DFT results

With r²SCAN+rVV10, we obtain for the band of the rock of CH3 bonded to Si (the highest in wavenumber of 3 such; 2 modes per cell) at the reacting site after the step O-H* + SiMe3(OMe) → O-SiMe2(OMe)* + CH4 on amorphous SiO2 with 4.1 OH per nm² (1.5 nm² cell) (remark: such values missed their lab check in r2SCAN+rVV10; one small patch, and a learned potential made the glass; the product may have lower forms) a harmonic wavenumber (intensity-weighted mean) of 858 cm-1 and a harmonic wavenumber with D in place of H of 771 cm-1.